Calculated properties

[DFT (r2SCAN)] MnCo2In in Fm-3m, keeping the MnCo2Al lattice: θ_D from the mean sound velocity = 504.4 K
[DFT (PBEsol)] CaLi in Pm-3m: DOS near E_F (about ±0.2 eV) = 0.983 states/eV per atom, Fermi velocity averaged over the Fermi surface = 5.013 10⁵ m/s, Hill-averaged shear modulus G_H = 9.60 GPa, modulus of elasticity (Hill average) = 24.23 GPa, stiffness matrix element C11 = 25.66 GPa, stiffness matrix element C12 = 12.69 GPa
[vdW-DF-cx] RuWO5 in C2/c: DOS near E_F (about ±0.4 eV) = 0.552 states/eV per atom
[DFT (r2SCAN)] PbGe4S3Te2 in I4mm: D_calc = 5.589 g cm⁻³, mean NN distance = 2.589 Å, cell parameter a = 4.093 Å, lattice constant c = 30.12 Å, mean bond length between the Pb site and its 6 nearest neighbours = 2.999 Å
[DFT (r2SCAN)] ErFeC2 in Amm2: net magnetic moment μ = 1.17 μ_B/atom
[DFT (PBEsol)] SnSi3O8 in C2, +3% biaxial strain in the (001) plane: mean atomic volume = 16.6 A^3/atom
[TASK] anti-K2NiF4-type Ca4As2O, -1.5% biaxial strain parallel to (100): theoretical electronic band gap = 2.22 eV
[BEEF-vdW] NpAsTe in P4/nmm, +2% axial strain in the [001] direction: mean atomic volume = 26.4 A^3/atom
[DFT (PBEsol)] Hg2Zn3Se5 in R3m: mean atomic volume = 24.9 A^3/atom
[DFT (PBEsol)] Cu3AgIn5 in I-4m2: formation energy per atom = 0.01 eV per atom
[DFT (r2SCAN)] CrPt2Sn in Fm-3m (remark: not the ground state): largest on-site spin moment = 3.673 Bohr magnetons
[DFT (PBEsol)] CoNiP in P4/nmm: mean atomic volume = 10.5 A^3/atom